Calculated properties

HSE06+D3 run on HfS2Br2 (#12) finished: lattice constant a = 6.694 Å, lattice constant b = 11.95 Å, lattice constant c = 7.124 Å, density = 5.013 g/cm³, mean distance to the nearest neighbour = 2.404 Å, β of the conventional cell = 110.7 °
HSE06 hybrid DFT run on AlGd3O (#115) finished: density of states within about 0.4 eV of the Fermi level = 0.437 states/eV per atom, largest spin moment on one atom = 7.113 μB
HSE06 hybrid DFT run on Al3GaTi2 (#166) finished: formation energy = -0.39 eV/atom
DFT (PBEsol) run on SnAu3Sr4 (#25) finished: density = 7.386 g/cm³, mean distance to the nearest neighbour = 3.082 Å, lattice constant a = 4.374 Å, lattice constant b = 4.684 Å, lattice constant c = 11.63 Å, mean distance from the Au site to its 2 nearest neighbours = 2.885 Å
revTPSS run on h-Al2Ti, +6.75% shear strain between [001] and [010] finished: density of states within about 0.2 eV of the Fermi level = 0.453 states/eV per atom, energy relative to the unstrained cell = 24.25 meV/atom, shear stress = 7.439 GPa
r2SCAN+D3(BJ) run on C24H20ClNO2Te2 (#2) finished: lowest optical phonon at the zone centre (negative if imaginary) = 28.77 cm⁻¹
SevenNet-l3i5 (machine-learned potential) run on AuRhTa12Sb2 (#25), +1.6% biaxial strain in the (001) plane, other dimensions held finished: energy relative to the unstrained cell = 12.42 meV/atom, mean in-plane stress, positive in tension = 6.601 GPa
PET-OMat-S (machine-learned potential) run on Al2InVCa2S8 (#111) finished: shear modulus (Hill average) = 16.04 GPa, Young's modulus (Hill average) = 41.86 GPa, elastic constant C11 = 51.15 GPa, elastic constant C12 = 26.18 GPa, elastic constant C13 = 17.26 GPa, elastic constant C33 = 108.4 GPa
r2SCAN meta-GGA run on Cd2CrAl3O8 (R-3m) finished: largest spin moment on one atom = 2.902 μB
HSE06 hybrid DFT run on Cu2LuMg (#123) (remark: without LO-TO splitting) finished: highest zone-center phonon frequency = 239 cm-1
GLLB-SC run on krypton (Kr) (#225), at 1 GPa finished: mean electron effective mass = 0.48 m_e; vs lab value: Kr (solid, Fm-3m) at ambient pressure: electron mass = 0.5 m_e (from Wannier series of methyl iodide impurity, impurity absorption spectra)
PET-OMAD-S (machine-learned potential) run on Hg6BeTe7 (#146) finished: elastic constant C44 = 12.63 GPa, Poisson's ratio (Hill average) = 0.345, longitudinal speed of sound in a polycrystal = 2.826 km/s, transverse speed of sound in a polycrystal = 1.375 km/s, elastic Debye temperature = 144.3 K